Task: estimate the PBEsol+DMFT result for Mn₂Co₂Al₇ (C2/m, monoclinic) ((001)-plane biaxial strain: +2%, cell clamped out of plane).
Answer: largest lasting moment of a d shell in the paramagnet 1.887 μB and largest instantaneous moment of a d shell 2.566 μB